First-principles data

According to PBEsol + spin-orbit coupling, barium antimonide (Ba2Sb) (I4/mmm) has a temperature coefficient of resistivity at room temperature of 0.34 % per K, a ρ(77 K) of 34 μΩ-cm, a 300 K resistivity of a 8 nm line along the most conductive of the three axes of 120 μΩ-cm, a current-weighted average electron MFP ⟨ℓ⟩ at room temperature of 3.0 nm, a τ_Drude (300 K) of 7.1 fs and an electronic contribution to the thermal conductivity at room temperature (Wiedemann–Franz law) of 5.1 W m-1 K-1. According to r²SCAN, hexagonal AlPdY has a temperature coefficient of resistivity at room temperature of 0.36 % per K, a ρ(77 K) of 6.0 μΩ-cm, a 300 K resistivity of a 8 nm line along the most conductive of the three axes of 24 μΩ-cm, a current-weighted average electron MFP ⟨ℓ⟩ at room temperature of 4.2 nm, a τ_Drude (300 K) of 7.9 fs and an electronic contribution to the thermal conductivity at room temperature (Wiedemann–Franz law) of 21 W m-1 K-1. At the PBEsol + spin-orbit coupling level, PtAuAl4 intermetallic (P4/mmm) shows a temperature coefficient of resistivity at room temperature of 0.38 % per K, a ρ(77 K) of 1.1 μΩ-cm, a 300 K resistivity of a 8 nm line along the most conductive of the three axes of 20 μΩ-cm, a current-weighted average electron MFP ⟨ℓ⟩ at room temperature of 13 nm, a τ_Drude (300 K) of 12 fs and an electronic contribution to the thermal conductivity at room temperature (Wiedemann–Franz law) of 92 W m-1 K-1. At the r²SCAN level, yttrium nickel germanide (Y3Ni2Ge3) (Cmcm) shows a temperature coefficient of resistivity at room temperature of 0.36 % per K, a ρ(77 K) of 7.6 μΩ-cm, a 300 K resistivity of a 8 nm line along the most conductive of the three axes of 52 μΩ-cm, a current-weighted average electron MFP ⟨ℓ⟩ at room temperature of 7.2 nm, a τ_Drude (300 K) of 15 fs and an electronic contribution to the thermal conductivity at room temperature (Wiedemann–Franz law) of 16 W m-1 K-1. At the PBEsol + spin-orbit coupling level, nickel copper antimonide (NiCuSb2) (P-3m1) shows a temperature coefficient of resistivity at room temperature of 0.35 % per K, a ρ(77 K) of 1.6 μΩ-cm, a 300 K resistivity of a 8 nm line along the most conductive of the three axes of 20 μΩ-cm, a current-weighted average electron MFP ⟨ℓ⟩ at room temperature of 14 nm, a τ_Drude (300 K) of 14 fs and an electronic contribution to the thermal conductivity at room temperature (Wiedemann–Franz law) of 83 W m-1 K-1. According to r²SCAN, yttrium gallium nitride (Y3GaN) (Pm-3m) has a temperature coefficient of resistivity at room temperature of 0.38 % per K, a ρ(77 K) of 3.9 μΩ-cm, a 300 K resistivity of a 8 nm line along the most conductive of the three axes of 55 μΩ-cm, a current-weighted average electron MFP ⟨ℓ⟩ at room temperature of 8.6 nm, a τ_Drude (300 K) of 17 fs and an electronic contribution to the thermal conductivity at room temperature (Wiedemann–Franz law) of 27 W m-1 K-1. According to PBEsol + spin-orbit coupling, RuSn2 intermetallic (I4/mcm) has a temperature coefficient of resistivity at room temperature of 0.35 % per K, a ρ(77 K) of 4.6 μΩ-cm, a 300 K resistivity of a 8 nm line along the most conductive of the three axes of 33 μΩ-cm, a current-weighted average electron MFP ⟨ℓ⟩ at room temperature of 5.3 nm, a τ_Drude (300 K) of 7.6 fs and an electronic contribution to the thermal conductivity at room temperature (Wiedemann–Franz law) of 32 W m-1 K-1. According to r²SCAN, YNi2B2C (I4/mmm) has a temperature coefficient of resistivity at room temperature of 0.42 % per K, a ρ(77 K) of 3.9 μΩ-cm, a 300 K resistivity of a 8 nm line along the most conductive of the three axes of 40 μΩ-cm, a current-weighted average electron MFP ⟨ℓ⟩ at room temperature of 3.6 nm, a τ_Drude (300 K) of 6.4 fs and an electronic contribution to the thermal conductivity at room temperature (Wiedemann–Franz law) of 22 W m-1 K-1. At the r²SCAN level, erbium osmium silicide (ErOs2Si2) (I4/mmm) shows a temperature coefficient of resistivity at room temperature of 0.37 % per K, a ρ(77 K) of 3.1 μΩ-cm, a 300 K resistivity of a 8 nm line along the most conductive of the three axes of 24 μΩ-cm, a current-weighted average electron MFP ⟨ℓ⟩ at room temperature of 6.9 nm, a τ_Drude (300 K) of 11 fs and an electronic contribution to the thermal conductivity at room temperature (Wiedemann–Franz law) of 40 W m-1 K-1. At the PBEsol + spin-orbit coupling level, anti-Th3P4-type La4Sb3 shows a temperature coefficient of resistivity at room temperature of 0.34 % per K, a ρ(77 K) of 34 μΩ-cm, a 300 K resistivity of a 8 nm line along the most conductive of the three axes of 190 μΩ-cm, a current-weighted average electron MFP ⟨ℓ⟩ at room temperature of 1.7 nm, a τ_Drude (300 K) of 7.5 fs and an electronic contribution to the thermal conductivity at room temperature (Wiedemann–Franz law) of 4.5 W m-1 K-1. At the r²SCAN level, zirconium tantalum niobium germanide (Zr2TaNbGe2) (Immm) shows a temperature coefficient of resistivity at room temperature of 0.37 % per K, a ρ(77 K) of 2.6 μΩ-cm, a 300 K resistivity of a 8 nm line along the most conductive of the three axes of 35 μΩ-cm, a current-weighted average electron MFP ⟨ℓ⟩ at room temperature of 9.4 nm, a τ_Drude (300 K) of 15 fs and an electronic contribution to the thermal conductivity at room temperature (Wiedemann–Franz law) of 41 W m-1 K-1. At the r²SCAN level, paolovite (SnPd2) shows a temperature coefficient of resistivity at room temperature of 0.34 % per K, a ρ(77 K) of 4.1 μΩ-cm, a 300 K resistivity of a 8 nm line along the most conductive of the three axes of 31 μΩ-cm, a current-weighted average electron MFP ⟨ℓ⟩ at room temperature of 8.2 nm, a τ_Drude (300 K) of 10 fs and an electronic contribution to the thermal conductivity at room temperature (Wiedemann–Franz law) of 38 W m-1 K-1.